With DFT (r2SCAN), we obtain for KLi6ZrO6 (space group R-3m, #166) a mean net atomic charge of K from Bader analysis of 0.81 e, a mean net atomic charge of Li from Bader analysis of 0.88 e, a mean net atomic charge of Zr from Bader analysis of 2.61 e and a mean net atomic charge of O from Bader analysis of -1.45 e.